formula & space group & theory & result \\
\hline
Ti$_{2}$Co$_{3}$Ir$_{2}$Pt & #12 & DFT (r2SCAN) & mean distance from Ir to its 12 nearest neighbours 2.641 Å; mean distance from Pt to its 12 nearest neighbours 2.641 Å \\
RuAg6IrPd & Imm2 & DFT-PBEsol & mean distance from Ir to its 12 nearest neighbours 2.810 Å \\
RhCo$_{2}$Ir$_{6}$ & #71 & DFT-PBEsol & mean distance from Ir to its 12 nearest neighbours 2.653 Å \\
W$_{2}$RuIr & #12 & DFT (r2SCAN) & mean distance from Ir to its 12 nearest neighbours 2.764 Å; mean distance from Ru to its 12 nearest neighbours 2.765 Å \\
Co4IrPtCu4Al6 & Fmm2 & DFT-PBEsol & mean distance from Ir to its 12 nearest neighbours 2.639 Å \\
Cr2CoIrC & C2/m & DFT-PBEsol & mean distance from Ir to its 12 nearest neighbours 2.629 Å; mean distance from Co to its 12 nearest neighbours 2.621 Å \\